formula, space group, functional, "computed smallest vertical gap relative to the band gap E_g, both from DD-RSH-CAM [eV]"
NaBeP, P4/nmm, DD-RSH-CAM, 0.06
half-Heusler HfIrSb, F-43m, DD-RSH-CAM with spin-orbit coupling, 0.00
cubic ZnIn2S4, Fd-3m, DD-RSH-CAM with spin-orbit coupling, 0.07
PbCl₂, "P-62m, #189", DD-RSH-CAM with spin-orbit coupling, 0.00
CsSrI3, Cmcm, DD-RSH-CAM with spin-orbit coupling, 0.21
(SeCl₃)(SO₃Cl), "R-3, #148", DD-RSH-CAM with spin-orbit coupling, 0.02
CdZnS2, Pna21, DD-RSH-CAM with spin-orbit coupling, 0.00
Rb2LiYF6, Fm-3m, DD-RSH-CAM with spin-orbit coupling, 0.00
BPO₄, "P-43n, #218", DD-RSH-CAM, 0.00
CsSnBrCl₂, "P4/mmm, #123", DD-RSH-CAM with spin-orbit coupling, 0.00
LiAcTeF₂, "R-3m, #166", DD-RSH-CAM with spin-orbit coupling, 0.19
RaZrS3, Pm-3m, DD-RSH-CAM with spin-orbit coupling, 0.31